Q: What does HSE06 hybrid DFT give for Sb on the P site (Sb_P) in alpha-SrGeP2O8 (on 1 of 8 sublattice sites)?
A: The lattice constant a is 16.52 Å, the lattice constant b is 5.141 Å, the lattice constant c is 7.992 Å, the mean distance from the doped site to its 4 nearest neighbours is 1.848 Å and the change in volume per atom is 2.379 %.

Q: What does WC give for the (110) Mg4Pt2Ga3 surface (C2/m, #12) (8.1 Å thick film)?
A: The density of states within about 0.2 eV of the Fermi level is 0.484 states/eV per atom.

Task: estimate the HISS result for a thin film exposing the (100) face of ScGeO (film thickness ~7 Å, plane indexed on the ordered lattice, Lu replacing the outermost Sc atoms).
Answer: work function 3.72 eV

Task: estimate the HISS result for the (110) AuIn8 surface (I4/mmm, #139) (13.9 Å thick film).
Answer: density of states within about 0.2 eV of the Fermi level 0.352 states/eV per atom

Q: What does DFT (PBEsol) give for a neutral vacant Ti site (Va_Ti) (8-fold site) in Ti5Ta5Si6 (Amm2, #38) (periodic cell with 32 atoms)?
A: The density of states within about 0.4 eV of the Fermi level is 0.723 states/eV per atom.

Q: What does PET-OMat-S (machine-learned potential) give for the (10-10) Hf3Ti3Ge2Si surface (P-62m, #189) (6.0 Å thick film)?
A: The surface energy is 2.01 J/m2.

Q: What does HSE12 give for the (001) Nb6Mo5Rh surface (Immm, #71) (13.5 Å thick film) (remark: doubtful: it includes the strain energy of another functional's geometry)?
A: The surface energy is 3.22 J/m2.

Q: What does DFT (PBEsol) give for a neutral vacant Ta site (Va_Ta) (site 1 of 2) in Ta3Mo (Immm, #71) (36-atom simulation cell, Ta-rich chemical potentials) (remark: doubtful)?
A: The formation energy is 4.42 eV.